First-principles data

With HSE06 hybrid DFT, we obtain for the neutral N vacancy (VN) (site 1 of 2) in In₇N₂PAs₄ (Imm2) (relative to the pure elements, supercell of 28 atoms) (remark: doubtful: it includes the strain energy of another functional's geometry) a formation energy E_f of 0.03 eV. Calculations on the neutral Fe vacancy (VFe) (site 1 of 3) in Hf₂Fe₇ (C2/m) (36-atom supercell, Hf-rich conditions) with r2SCAN meta-GGA yield a formation energy E_f of 2.64 eV.